Computed values

β-Ga2O3 (010) surface without adsorbates, Mo atom (in F4Mo; bonded to 4 F, and to 2 O of the surface) of reacted MoF6 (split into F4Mo (on Ga and O) and 2 × F (on Ga)), 0.73 nm⁻² coverage by r2SCAN+rVV10 (remark: the surface is metastable, as it has a lower form; other products may be lower) → shortest Mo–F bond length 1.82 Å, largest bonded Mo–F distance 2.15 Å, distance from Mo to the nearest surface O atom 1.75 Å, max. Mo-O bond length (adsorbate-substrate) 1.81 Å, vertical distance above the highest heavy atom of the adsorbate-free surface 1.5 Å